* formation of CH₃C(O)CHC(CH₂)O* + OH* from acac* + O* on the Cu(111) facet, acac: acetylacetonate: harmonic transition-state theory on RPBE//rev-vdW-DF2 log10 of the reverse rate constant in s⁻¹ at 300 °C, per site at unit coverages 10.3
* the reaction NbH2(Cp)* → NbH(Cp)* + H* on Si-terminated NbSi2(10-12): harmonic transition-state theory on optB88-vdW//rev-vdW-DF2 (remark: the same calculation in rev-vdW-DF2 missed its lab check on barriers) log10 of the reverse rate constant in s⁻¹ at 300 °C, per site at unit coverages 9.5
* dissociation of adsorbed Al(CH₃)₂Br into adsorbed Al(CH₃)₂ and an adsorbed Br atom on Al-terminated γ-TiAl(110): harmonic transition-state theory on optB88-vdW//rev-vdW-DF2 (remark: the same calculation in rev-vdW-DF2 missed its lab check on barriers; a lower minimum than the products' lies just after the saddle) log10 of the reverse rate constant in s⁻¹ at 300 °C, per site at unit coverages 12.8
* H₂O* + Cl* → HCl* + OH* on Al-terminated RuAl(100): harmonic transition-state theory on optB88-vdW//rev-vdW-DF2 (remark: the same calculation in rev-vdW-DF2 missed its lab check on barriers) log10 of the reverse rate constant in s⁻¹ at 300 °C, per site at unit coverages 12.5
* elementary step H₂* → 2 H* on the Si termination of tetragonal MoSi₂(112) at a precoverage of 9.7 H nm⁻², lateral cell area: 1.24 nm²: harmonic transition-state theory on r²SCAN+rVV10//rev-vdW-DF2 (remark: the same calculation in rev-vdW-DF2 missed its lab check on clean surfaces' barriers; the surface itself rearranges; the barrier may be too high, as the path starts above the reactants' lowest state; the layer rearranges into a higher form than its reference, and a lower one may exist; DFT didn't follow the whole path) log10 of the reverse rate constant in s⁻¹ at 300 °C, per site at unit coverages 0.8
* Ti(CH₃)₂* → Ti(CH₂)(CH₃)* + H* on C49 TiSi₂(021) (Si-terminated, a < c < b setting): harmonic transition-state theory on optB88-vdW//rev-vdW-DF2 (remark: the same calculation in rev-vdW-DF2 missed its lab check on barriers; the barrier may be far too high, as the path may not begin at the reactant's lowest pose) log10 of the reverse rate constant in s⁻¹ at 300 °C, per site at unit coverages 3.9
* Si₂H₆* → 2 SiH₃* on Cl-precovered Mo(110) (8.9 Cl/nm²), lateral cell area: 1.12 nm²: harmonic transition-state theory on rev-vdW-DF2 (remark: this method missed its lab check on clean surfaces' barriers; the layer rearranges into a higher form than its reference, and a lower one may exist; only an estimate, as no saddle converged) log10 of the reverse rate constant in s⁻¹ at 300 °C, per site at unit coverages 6.1, log10 γ (reaction probability per gas-phase collision with the surface, no blocking by the layer, 300 °C) -13.9
* BH₃* + Cl* → BH₂* + HCl* over Rh(111) at an Cl precoverage of 4.0 per nm², lateral cell area: 1.01 nm²: harmonic transition-state theory on rev-vdW-DF2 (remark: this method missed its lab check on clean surfaces' barriers; an adsorbed state may be short-lived; only an estimate, as no saddle converged) log10 of the reverse rate constant in s⁻¹ at 300 °C, per site at unit coverages 11.8
* *SiH₂I → *SiHI + *H on the Co/Si-terminated CoSi(100) facet: harmonic transition-state theory on optB88-vdW//rev-vdW-DF2 (remark: the same calculation in rev-vdW-DF2 missed its lab check on barriers; a bond is so stretched that an adsorbate may be little more than its pieces) log10 of the reverse rate constant in s⁻¹ at 300 °C, per site at unit coverages 12.4
* SiI₃N(C(CH₃)(NCH₃))(CH₃)* → SiI₂N(C(CH₃)(NCH₃))(CH₃)* + I* on the Ru/Si-terminated (110) surface of CsCl-type RuSi: harmonic transition-state theory on RPBE//rev-vdW-DF2 log10 of the reverse rate constant in s⁻¹ at 300 °C, per site at unit coverages -7.9, log10 of the reaction probability per gas-surface collision at 300 °C -18.7
* reaction MoCp2(NH)* + H* → MoCp(NH)* + CpH* on Mo/N-terminated β-Mo2N(001): harmonic transition-state theory on rev-vdW-DF2 (remark: this method missed its lab check on barriers; a lower path, on which other bonds change too, may exist) log10 of the reverse rate constant in s⁻¹ at 300 °C, per site at unit coverages -5.8
* the reaction AlH(CH3)2Cl* → AlH(CH3)Cl* + CH3* on Al/Rh-terminated RhAl(110): harmonic transition-state theory on optB88-vdW//rev-vdW-DF2 (remark: the same calculation in rev-vdW-DF2 missed its lab check on barriers; only an estimate, as no saddle converged) log10 of the reverse rate constant in s⁻¹ at 300 °C, per site at unit coverages 11.2
* elementary step SiBr₂Cl₂* + * → SiBr₂Cl* + Cl* on Mo₅Si₃(110) with Si termination: harmonic transition-state theory on RPBE//rev-vdW-DF2 log10 of the reverse rate constant in s⁻¹ at 300 °C, per site at unit coverages -2.2, log10 of the reaction probability per gas-surface collision at 300 °C -13.8
* dissociation step *Ti(NH₃)F → *TiF + *NH₃ on the (100) facet of TiN terminated by both N and Ti: harmonic transition-state theory on RPBE//rev-vdW-DF2 (remark: a lower minimum than the products' lies just after the saddle) log10 of the reverse rate constant in s⁻¹ at 300 °C, per site at unit coverages 11.3
* the reaction CHCHCHCCH* → CHCCH* + C2H2* on Si-terminated TaSi2(10-12): harmonic transition-state theory on rev-vdW-DF2 (remark: this method missed its lab check on barriers; the surface itself rearranges) log10 of the reverse rate constant in s⁻¹ at 300 °C, per site at unit coverages 1.6
* reaction Al(CH3CH(CH2)CH3)(N(CH3)2)* → Al(N(CH3)2)* + CH3CH(CH2)CH3* on Al-terminated Al3Ti(110): harmonic transition-state theory on r²SCAN+rVV10//rev-vdW-DF2 (remark: the same calculation in rev-vdW-DF2 missed its lab check on barriers; a lower minimum than the products' lies just after the saddle) log10 of the reverse rate constant in s⁻¹ at 300 °C, per site at unit coverages 13.1